Calculated properties

r2SCAN+rVV10 gives monoclinic SnAg2YCl8 (space group No. 10) a ⟨V_Bader⟩(Ag) of 19.0 Å^3, a ⟨V_Bader⟩(Y) of 14.1 Å^3, a ⟨V_Bader⟩(Sn) of 17.4 Å^3 and a ⟨V_Bader⟩(Cl) of 30.1 Å^3.
r²SCAN predicts that rambergite (MnS) has a ⟨V_Bader⟩(Mn) of 13.8 Å^3 and a ⟨V_Bader⟩(S) of 28.9 Å^3.
r2SCAN+U predicts that orthorhombic TiLaF6 (space group No. 71) has a ⟨V_Bader⟩(La) of 19.7 Å^3, a ⟨V_Bader⟩(Ti) of 8.1 Å^3 and a ⟨V_Bader⟩(F) of 17.5 Å^3.
r²SCAN gives monoclinic IrSiS (space group No. 14) a ⟨V_Bader⟩(Ir) of 20.7 Å^3, a ⟨V_Bader⟩(Si) of 8.8 Å^3 and a ⟨V_Bader⟩(S) of 18.4 Å^3.
r²SCAN gives monoclinic CoSc2Ge3 (space group No. 8) a ⟨V_Bader⟩(Sc) of 11.5 Å^3, a ⟨V_Bader⟩(Co) of 15.6 Å^3 and a ⟨V_Bader⟩(Ge) of 20.5 Å^3.
r²SCAN predicts that tetragonal AlAg2MgLa (space group No. 119) has a ⟨V_Bader⟩(La) of 24.7 Å^3, a ⟨V_Bader⟩(Mg) of 7.3 Å^3, a ⟨V_Bader⟩(Ag) of 31.5 Å^3 and a ⟨V_Bader⟩(Al) of 18.4 Å^3.
r²SCAN gives tetragonal ZnCu4Ca2Si3 (space group No. 115) a ⟨V_Bader⟩(Ca) of 13.1 Å^3, a ⟨V_Bader⟩(Cu) of 15.9 Å^3, a ⟨V_Bader⟩(Zn) of 15.2 Å^3 and a ⟨V_Bader⟩(Si) of 19.1 Å^3.
r²SCAN gives Rb3NaRu2O8 (space group P-3m1) a ⟨V_Bader⟩(Rb) of 25.0 Å^3, a ⟨V_Bader⟩(Na) of 8.5 Å^3, a ⟨V_Bader⟩(Ru) of 12.6 Å^3 and a ⟨V_Bader⟩(O) of 17.8 Å^3.
r2SCAN+U predicts that triclinic SrCuMgP2O8 (space group No. 2) has a ⟨V_Bader⟩(Sr) of 16.8 Å^3, a ⟨V_Bader⟩(Cu) of 9.0 Å^3, a ⟨V_Bader⟩(Mg) of 5.0 Å^3, a ⟨V_Bader⟩(P) of 2.7 Å^3 and a ⟨V_Bader⟩(O) of 14.3 Å^3.
r²SCAN gives orthorhombic Al4PdCa (space group No. 63) a ⟨V_Bader⟩(Ca) of 13.6 Å^3, a ⟨V_Bader⟩(Pd) of 33.0 Å^3 and a ⟨V_Bader⟩(Al) of 16.4 Å^3.
r²SCAN gives monoclinic AgMoO6P (space group No. 14) a ⟨V_Bader⟩(Ag) of 19.1 Å^3, a ⟨V_Bader⟩(Mo) of 8.9 Å^3, a ⟨V_Bader⟩(P) of 2.7 Å^3 and a ⟨V_Bader⟩(O) of 13.9 Å^3.
r²SCAN gives Y2SiO4(CO3) (space group P-1) a ⟨V_Bader⟩(Y) of 12.2 Å^3, a ⟨V_Bader⟩(Si) of 2.8 Å^3, a ⟨V_Bader⟩(C) of 2.7 Å^3 and a ⟨V_Bader⟩(O) of 13.7 Å^3.
r²SCAN gives tetragonal GaTcTi (space group No. 107) a ⟨V_Bader⟩(Ti) of 9.8 Å^3, a ⟨V_Bader⟩(Tc) of 19.5 Å^3 and a ⟨V_Bader⟩(Ga) of 15.1 Å^3.
r²SCAN predicts that orthorhombic CrV14Ti (space group No. 65) has a ⟨V_Bader⟩(Ti) of 11.3 Å^3, a ⟨V_Bader⟩(V) of 13.5 Å^3 and a ⟨V_Bader⟩(Cr) of 15.8 Å^3.
r²SCAN gives orthorhombic NiHf4N2 (space group No. 63) a ⟨V_Bader⟩(Hf) of 13.9 Å^3, a ⟨V_Bader⟩(Ni) of 20.6 Å^3 and a ⟨V_Bader⟩(N) of 12.3 Å^3.
r2SCAN+rVV10 gives triclinic C12H18O7 (space group No. 2) a ⟨V_Bader⟩(C) of 7.4 Å^3, a ⟨V_Bader⟩(H) of 6.5 Å^3 and a ⟨V_Bader⟩(O) of 15.7 Å^3.
r²SCAN predicts that tetragonal NiZr4Ge (space group No. 97) has a ⟨V_Bader⟩(Zr) of 18.6 Å^3, a ⟨V_Bader⟩(Ni) of 18.9 Å^3 and a ⟨V_Bader⟩(Ge) of 22.2 Å^3.
r²SCAN predicts that orthorhombic AlZr3Ge5 (space group No. 38) has a ⟨V_Bader⟩(Zr) of 14.7 Å^3, a ⟨V_Bader⟩(Al) of 13.2 Å^3 and a ⟨V_Bader⟩(Ge) of 21.2 Å^3.
r²SCAN gives orthorhombic Sn2SrF11 (space group No. 65) a ⟨V_Bader⟩(Sr) of 17.2 Å^3, a ⟨V_Bader⟩(Sn) of 9.3 Å^3 and a ⟨V_Bader⟩(F) of 16.0 Å^3.
r²SCAN predicts that HfTiMnCo (space group P4mm) has a ⟨V_Bader⟩(Hf) of 13.7 Å^3, a ⟨V_Bader⟩(Ti) of 10.1 Å^3, a ⟨V_Bader⟩(Mn) of 16.4 Å^3 and a ⟨V_Bader⟩(Co) of 17.1 Å^3.
r²SCAN gives tetragonal InMnRh2 (space group No. 123) a ⟨V_Bader⟩(Rh) of 17.9 Å^3, a ⟨V_Bader⟩(Mn) of 10.8 Å^3 and a ⟨V_Bader⟩(In) of 14.6 Å^3.
r2SCAN+U predicts that triclinic CoCuP2O7 (space group No. 1) has a ⟨V_Bader⟩(Cu) of 10.0 Å^3, a ⟨V_Bader⟩(Co) of 10.1 Å^3, a ⟨V_Bader⟩(P) of 2.7 Å^3 and a ⟨V_Bader⟩(O) of 13.6 Å^3.
r²SCAN gives orthorhombic AuTiSi2 (space group No. 63) a ⟨V_Bader⟩(Ti) of 10.5 Å^3, a ⟨V_Bader⟩(Au) of 21.9 Å^3 and a ⟨V_Bader⟩(Si) of 15.2 Å^3.
r2SCAN+rVV10 predicts that monoclinic PdPb2Cl6 (space group No. 14) has a ⟨V_Bader⟩(Pb) of 22.8 Å^3, a ⟨V_Bader⟩(Pd) of 16.7 Å^3 and a ⟨V_Bader⟩(Cl) of 27.3 Å^3.